Computed values

| Crystal | System | Method | Remark | Result |
|---|---|---|---|---|
| bare C54-TiSi2(001) | Si atom (bonded to 2 H and 2 N, and to Si of the surface) of intact adsorbed SiH2(NEt2)2, coverage 0.64 per nm² | r²SCAN+rVV10 | the thin slab distorts; the surface is metastable, as it has a lower form; partly dissociated, with a bond stretched by over 18% | minimum Si–H bond length 1.50 Å; largest bonded Si–H distance 1.52 Å; d_Si-N 2.04 Å; length of the Si–Si bond to the surface 2.40 Å; vertical position with respect to the top non-H surface atom prior to adsorption 2.2 Å |
| clean (0001) face of Al₂O₃ in the alpha phase | Si atom (in H8NSi3; bonded to 3 H and N; one of 2 alike) of reacted trisilylamine (split into H8NSi3 (on Al and O) and H (on Al)), adsorbate coverage of 0.73 per nm² | r²SCAN+rVV10 | other products may be lower | minimum Si–H bond length 1.47 Å; largest bonded Si–H distance 1.48 Å; d_Si-N 1.77 Å; vertical position with respect to the top non-H surface atom prior to adsorption 2.9 Å |
| bare Cu(111) | Si atom (bonded to 3 H, and to 2 Cu of the surface; one of 2 alike) of intact adsorbed Si3H8, coverage 1.14 per nm² | r²SCAN+rVV10 | partly dissociated, with a bond stretched by over 18% | minimum Si–H bond length 1.49 Å; largest bonded Si–H distance 1.63 Å; shortest Si–Cu bond length to the surface 2.34 Å; length of the longest bond from silicon to surface copper 2.35 Å; vertical position with respect to the top non-H surface atom prior to adsorption 2.0 Å |
| hydroxylated (-111) surface of monoclinic ZrO₂ with 4.5 bridging OH groups per nm² | Si atom (in SiH2; bonded to 2 H, and to 2 O and Zr of the surface) of reacted SiH2I2 (split into SiH2 (on O and Zr), I (on Zr) and I (with no bond to the surface)), adsorbate coverage of 0.75 per nm² | r²SCAN+rVV10 | other products may be lower | minimum Si–H bond length 1.47 Å; largest bonded Si–H distance 1.51 Å; shortest Si–O bond length to the surface 1.64 Å; length of the longest bond from silicon to surface oxygen 1.66 Å; Si(adsorbate)-Zr(surface) bond distance 3.07 Å; vertical position with respect to the top non-H surface atom prior to adsorption 0.8 Å |
| Si(100)-(2×1) with every dimer capped by one OH and one H, the OH groups aligned on one side of the row | Si atom (in SiH3; bonded to 3 H, and to Si of the surface) of reacted Si2H6 (split into SiH3 (on Si) and H4OSi (with OH from the slab, with no bond to the surface)), adsorbate coverage of 0.85 per nm² | r²SCAN+rVV10 | other products may be lower | minimum Si–H bond length 1.48 Å; largest bonded Si–H distance 1.50 Å; length of the Si–Si bond to the surface 2.34 Å; vertical position with respect to the top non-H surface atom prior to adsorption 0.7 Å |